DFT results

r²SCAN+rVV10 gives the CuAu-I ordered GaInAs$_2$ (001) surface a specific surface energy of 0.90 J m⁻².
DFT-r2SCAN predicts that the beta1-V$_2$H (11$\bar{1}$) surface has a specific surface energy of 2.17 J m⁻².
DFT-HSE06 predicts that sillenite Bi$_{12}$PbO$_{20}$ has a net magnetic moment μ of 0.00 Bohr magnetons per atom.
DFT-r2SCAN predicts that the fluorite-type Al$_2$Cu (311) surface has a specific surface energy of 1.58 J m⁻².
strained cells' stresses (r²SCAN) predicts that AuAlSnTe4 [I-4] (temperature: 600, bands: hse06, carriers: holes, doping: 19) has a longitudinal elastic constant supplied to AMSET of 52 GPa.
r²SCAN, from the optical spectrum predicts that NbMo2Al [Ama2] has a Drude plasma energy ħω_p of 2.75 eV.
DFT-r2SCAN predicts that the TaLiN$_2$ (100) surface [I$\bar{4}$2d] (remark: may be polar) has a specific surface energy of 2.74 J m⁻².
G0W0 with spin-orbit coupling gives KCsI$_2$ [P4/nmm] a theoretical E$_g$ of 6.12 eV.
DFT-HSE06 gives InLaPbTe$_3$ [Imm2] a theoretical E$_g$ of 0.88 eV.
r²SCAN+rVV10 gives BiInNa [P4/nmm] a second-largest principal plasma energy ħω_p as a fraction of the largest of 1, a solar-weighted absorptance of a planar surface of 52 %, a visible light transmission (VLT) at 10 nm film thickness of 38 %, a plasmonic quality factor −ε$_1$/ε$_2$ at 1550 nm of 2.60, a reflectance R at λ = 1550 nm of 68 % and a reflectance contrast between polarisations at 1550 nm of 66 points.
Boltzmann transport at a constant relaxation time (r²SCAN's bands fitted to HSE06's, with spin-orbit coupling) predicts that Sn$_3$Ge [Pmn2$_1$] (temperature: 300, bands: hse06, doping: 20) has a thermopower at 300 K for electron doping of 10²⁰ cm⁻³ within the constant scattering time approximation of -30 μV K⁻¹, an inertial (conductivity) effective mass at 300 K with 10²⁰ electrons/cm³ of 0.15 m₀, a N$_v$*K* for electrons (n = 10²⁰ cm⁻³, T = 300 K) of 1.8, a thermopower at 300 K for hole doping of 10²⁰ cm⁻³ within the constant scattering time approximation of 37 μV K⁻¹, a transport effective mass of holes for p = 10²⁰ cm⁻³ at 300 K of 0.32 m₀ and a p-type Fermi surface complexity factor N$_v$*K* at 10²⁰ cm⁻³ and 300 K of 0.9.
r²SCAN+U gives AuCu$_8$Ag$_3$O$_6$ [P$\bar{1}$] a B$_0$ of 89 GPa.
DFT-r2SCAN predicts that the ZnPt$_2$Ti (211) surface [Fm$\bar{3}$m] has a specific surface energy of 1.60 J m⁻².
revTPSS gives Cu$_7$Mn$_2$Ho$_3$ [R$\bar{3}$m] (remark: 4f moments left out) a net magnetic moment μ of 0.51 Bohr magnetons per atom.
r²SCAN, from the optical spectrum gives Au$_3$AgRb$_3$ [Cmcm] a Drude plasma energy ħω_p of 3.06 eV.
r²SCAN+rVV10 predicts that HfPtS$_4$ [P2/m] has a net magnetic moment μ of 0.00 Bohr magnetons per atom.
DFT-r2SCAN predicts that Cs3AgAl4O8 [Cmcm] has an atomic volume of 16.2 Å³/atom.
DFT-HSE06 gives HgAl2SiAs4 [Pmn21] an atomic volume of 23.4 Å³/atom.
r²SCAN+rVV10 predicts that the (0001) surface of AuBi2 [P-3m1] has a specific surface energy of 0.49 J m⁻².
DFT-r2SCAN gives the TaTiB$_2$ (001) surface [Amm2] a specific surface energy of 3.05 J m⁻².
isotropic Eliashberg theory in r²SCAN predicts that In$_3$RhRuNiZr$_3$ [P$\bar{6}$] has an isotropic Eliashberg T$_c$ of 4.5 K.
DFT-r2SCAN gives Ga$_3$O$_6$B [P6$_3$/m] an enthalpy of formation of -2.16 eV atom⁻¹.
Experimentally, LiB3O5 (Pna21) has a thermal conductivity of 3.5 W/(m K) (single crystal). Boltzmann equation in r²SCAN gives LiB$_3$O$_5$ [P2$_1$] (temperature: 300) an avg. lattice thermal conductivity (LTC) at 300 K with the r2SCAN meta-GGA of 5.1 W/(m·K), a r2SCAN BTE phonon thermal conductivity κ$_{ph}$ in the direction of poorest heat conduction at 300 K of 3.42 W/(m·K), a max/min LTC anisotropy at 300 K (DFT-r2SCAN + BTE) of 1.96, a r2SCAN Boltzmann-equation mean phonon linewidth relative to frequency at 300 K of 5.80 % and a fraction of the phonon thermal conductivity carried by interband tunneling at 300 K (r2SCAN BTE) of 21.00 %.
r²SCAN+rVV10 gives the PtNiS$_2$Cl$_2$ (001) surface [P2/m] a specific surface energy of 0.13 J m⁻².
r²SCAN with the gap of HSE06, with independent particles predicts that SnAg$_2$TeSe$_2$ [Cmc2$_1$] has a film extinction coefficient at 365 nm of 1.09 and a film refractive index at 365 nm of 3.05.
ensemble Monte Carlo (on r²SCAN's valleys corrected by HSE06) gives InCd$_2$SbTe$_2$ [Pmn2$_1$] (bands: hse06, direction: fastest, kelvin: 300, field: 100, length: 50) a maximum of the electron velocity–field curve of 1.63 10⁷ cm/s, a field strength at which the electron drift velocity rises to 90% of its maximum of 4.5 kV/cm, a field strength at which the electron drift velocity v$_d$ peaks of 6.0 kV/cm, an electron velocity roll-off from the peak field E$_p$ to 2E_p of 32 %, an average electron velocity over the first 50 nm at 100 kV/cm of 5.34 10⁷ cm/s and an electron drift mobility in the field direction from Monte Carlo simulation of 3900 cm²/Vs.
r²SCAN+rVV10 gives ZnHg$_3$S$_4$ [P3$_1$21] a B$_0$ of 40 GPa.
DFT-r2SCAN gives TiZr$_3$N$_4$ [C2/m] a net magnetic moment μ of 0.00 Bohr magnetons per atom.
DFT-r2SCAN predicts that Ca4Tm9H4O8F15 [P63mc] has a shear modulus G of 59 GPa and a modulus of elasticity of 152 GPa.
DFT-r2SCAN predicts that Hf4TaN4 [I4/m] has a shear modulus G of 158 GPa and a modulus of elasticity of 395 GPa.
strained cells' levels (r²SCAN, without spin-orbit coupling) predicts that Zn$_2$Sb$_3$As [P4$_1$] (temperature: 900, bands: hse06, carriers: electrons, doping: 19) has an electron deformation potential of 2.4 eV.
r²SCAN+U with independent particles and r²SCAN+U's gap, at long wavelengths gives CuBaO$_2$ [Cmcm] an independent-particle birefringence Δn in the long-wavelength limit of 0.212 and a static refractive index in the independent-particle approximation of 2.19.